Calculated properties

1. MnCo6In5 (space group Cmmm): r²SCAN 3d-projected electron count per Mn site in the occupied bands 5.6, manganese 3d band centre (filled states only, Fermi level at zero) -2.40 eV, 3d-projected electron count per Co site in the occupied bands 7.9, cobalt 3d band centre (filled states only, Fermi level at zero) -1.78 eV, 5s-projected electron count per In site in the occupied bands 1.1, indium 5s band centre (filled states only, Fermi level at zero) -6.62 eV
2. C14H6N2O4 (space group P-1): r2SCAN+rVV10 2p-projected electron count per N site in the occupied bands 3.7, centre of gravity of the occupied N 2p states with respect to the top of the valence band -5.68 eV
3. La2Mg4RuAg (space group Amm2): r²SCAN 5d-projected electron count per La site in the occupied bands 2.7, lanthanum 5d band centre (filled states only, Fermi level at zero) -1.65 eV, 4f-projected electron count per La site in the occupied bands 0.2, lanthanum 4f band centre (filled states only, Fermi level at zero) -1.33 eV, 4d-projected electron count per Ru site in the occupied bands 7.8, ruthenium 4d band centre (filled states only, Fermi level at zero) -1.83 eV
4. Pd5Pt4Si4 (space group I4/m): r²SCAN 4d-projected electron count per Pd site in the occupied bands 9.3, palladium 4d band centre (filled states only, Fermi level at zero) -3.49 eV, 5d-projected electron count per Pt site in the occupied bands 9.0, platinum 5d band centre (filled states only, Fermi level at zero) -4.07 eV, 3p-projected electron count per Si site in the occupied bands 2.7, silicon 3p band centre (filled states only, Fermi level at zero) -5.01 eV
5. Nd(NO3)(SO4)·3H2O (space group P21/m): r2SCAN+rVV10 2p-projected electron count per N site in the occupied bands 1.8, centre of gravity of the occupied N 2p states with respect to the top of the valence band -7.90 eV, 1s-projected electron count per H site in the occupied bands 0.4, centre of gravity of the occupied H 1s states with respect to the top of the valence band -6.64 eV, 5d-projected electron count per Nd site in the occupied bands 1.1, centre of gravity of the occupied Nd 5d states with respect to the top of the valence band -3.62 eV
6. Zr6In5Ga (space group Immm): r²SCAN 4d-projected electron count per Zr site in the occupied bands 3.1, zirconium 4d band centre (filled states only, Fermi level at zero) -1.60 eV, 5s-projected electron count per In site in the occupied bands 1.1, indium 5s band centre (filled states only, Fermi level at zero) -6.18 eV, 5p-projected electron count per In site in the occupied bands 2.3, indium 5p band centre (filled states only, Fermi level at zero) -2.80 eV
7. SrZrPt (space group P4/nmm): r²SCAN 4d-projected electron count per Zr site in the occupied bands 3.2, zirconium 4d band centre (filled states only, Fermi level at zero) -2.23 eV, 5d-projected electron count per Pt site in the occupied bands 9.0, platinum 5d band centre (filled states only, Fermi level at zero) -3.85 eV
8. RbTl2UBr8 (space group P2/m): r2SCAN+rVV10 5f-projected electron count per U site in the occupied bands 2.8, centre of gravity of the occupied U 5f states with respect to the top of the valence band -1.48 eV, 4p-projected electron count per Br site in the occupied bands 5.3, centre of gravity of the occupied Br 4p states with respect to the top of the valence band -2.10 eV
9. CsAg2AuS2 (space group C2/m): r2SCAN+rVV10 3p-projected electron count per S site in the occupied bands 4.8, centre of gravity of the occupied S 3p states with respect to the top of the valence band -2.92 eV
10. Ni2GaGe2 (space group Pmmn): r²SCAN 4s-projected electron count per Ge site in the occupied bands 1.4, germanium 4s band centre (filled states only, Fermi level at zero) -9.40 eV, 4p-projected electron count per Ge site in the occupied bands 2.8, germanium 4p band centre (filled states only, Fermi level at zero) -4.66 eV
11. La3RuPd2 (space group Cmmm): r²SCAN 4d-projected electron count per Pd site in the occupied bands 9.3, palladium 4d band centre (filled states only, Fermi level at zero) -3.22 eV
12. NbCo2B2 (space group P21/m): r²SCAN 4d-projected electron count per Nb site in the occupied bands 4.1, niobium 4d band centre (filled states only, Fermi level at zero) -3.11 eV, 3d-projected electron count per Co site in the occupied bands 7.8, cobalt 3d band centre (filled states only, Fermi level at zero) -2.31 eV, 2p-projected electron count per B site in the occupied bands 2.6, boron 2p band centre (filled states only, Fermi level at zero) -4.34 eV